PBEsol run on SrCa2In2Ge [Cmcm], (010) surface, 11.7 Å film finished: surface energy per unit area = 0.45 J m⁻²
HISS run on Fr3As [P63/mmc], (0001) surface, 17.0 Å film (remark: doubtful: it includes the strain energy of another functional's geometry) finished: surface energy per unit area = 0.14 J m⁻²
r2SCAN run on rhombohedral Sb3Sn(0001) slab [No. 166], d_slab = 11.0 Å finished: surface energy per unit area = 0.24 J m⁻²
PBEsol run on Ni7Zn3 [C2/m], (100) surface, 12.4 Å film finished: surface energy per unit area = 2.12 J m⁻²
LDA run on Sn2Si7C [R3m], (11-20) surface, 3.8 Å film finished: surface energy per unit area = 1.14 J m⁻²
r2SCAN run on tetragonal NbTi(110) slab [No. 123], d_slab = 7.2 Å finished: surface energy per unit area = 2.17 J m⁻²
LDA run on tetragonal AgHfZr2(110) slab [No. 123], d_slab = 4.4 Å (remark: doubtful: it includes the strain energy of another functional's geometry) finished: surface energy per unit area = 1.90 J m⁻²
r2SCAN run on cubic AgInLaSr(110) slab [No. 216], d_slab = 11.0 Å finished: surface energy per unit area = 0.66 J m⁻²
PBEsol run on Cr3Pd7 [C2/m], (010) surface, 7.7 Å film (remark: not the ground state) finished: surface energy per unit area = 2.00 J m⁻²
PBEsol run on tetragonal Co3Rh(110) slab [No. 123], d_slab = 3.6 Å finished: surface energy per unit area = 2.71 J m⁻²
PBEsol run on Zn5SSe2Te2 [I-4m2], (100) surface, 6.1 Å film finished: surface energy per unit area = 0.40 J m⁻²
rMS-RPBEl run on gamma-CuTi-type AgTi(101) slab, d_slab = 13.5 Å (remark: doubtful: it includes the strain energy of another functional's geometry) finished: surface energy per unit area = 1.71 J m⁻²
MACE-MPA-0 (machine-learned potential) run on rhombohedral Ag6Al(11-20) slab [No. 148], d_slab = 11.3 Å finished: surface energy per unit area = 0.87 J m⁻²
PBEsol run on SrTiN2 [P4/nmm], (100) surface, 13.5 Å film finished: surface energy per unit area = 1.33 J m⁻²
PET-OMAD-S (machine-learned potential) run on monoclinic N2TiZr(010) slab [No. 12], d_slab = 7.8 Å finished: surface energy per unit area = 2.81 J m⁻²
r2SCAN+SOC run on tetragonal CaHf2Ir2(100) slab [No. 139], d_slab = 4.4 Å finished: surface energy per unit area = 1.60 J m⁻²
rMS-RPBEl run on TaPtAl [F-43m], (110) surface, 19.1 Å film (remark: doubtful: it includes the strain energy of another functional's geometry) finished: surface energy per unit area = 2.50 J m⁻²
r2SCAN run on hexagonal ClCoHO(11-20) slab [No. 186], d_slab = 6.6 Å finished: surface energy per unit area = 0.36 J m⁻²
PBEsol run on trigonal CuInPd2(11-20) slab [No. 156], d_slab = 8.7 Å finished: surface energy per unit area = 0.66 J m⁻²
r2SCAN+SOC run on monoclinic AgF4Pd(001) slab [No. 14], d_slab = 8.4 Å (remark: doubtful: it includes the strain energy of another functional's geometry) finished: surface energy per unit area = 0.39 J m⁻²
SevenNet-0+D3(BJ) (machine-learned potential) run on monoclinic La4N2O3(010) slab [No. 12], d_slab = 5.5 Å finished: surface energy per unit area = 1.31 J m⁻²
PBEsol run on tetragonal AuNi2Zn(100) slab [No. 119], d_slab = 5.6 Å finished: surface energy per unit area = 1.88 J m⁻²
LDA run on TiTe [Pnma], (110) surface, 9.7 Å film (remark: doubtful: it includes the strain energy of another functional's geometry) finished: surface energy per unit area = 1.36 J m⁻²
PET-OMat-S (machine-learned potential) run on tetragonal IrTa(110) slab [No. 141], d_slab = 9.6 Å finished: surface energy per unit area = 2.51 J m⁻²